DFT results

PBEsol+D3 predicts that tetragonal ordered Cd₀.₂₅Hg₀.₂₅Zn₀.₅Te (#115) has a formation energy from the elements of -0.16 eV atom⁻¹.